Zr2BN (space group Cmcm, orthorhombic) was studied in r²SCAN, where its net moment equals 0.00 μB per atom.
Within r2SCAN+rVV10, zirconium triselenide (ZrSe3) (space group P2_1/m, monoclinic) is found to have a net moment of 0.00 μB per atom.